Simulation summary

| Compound | Symmetry | Theory | net spin moment [μB/atom] |
|---|---|---|---|
| Li6MgTe4 | Cmcm | r2SCAN+rVV10 | 0.0 |
| K2Br | P63/mmc, no. 194 | r2SCAN+rVV10 | 0.0 |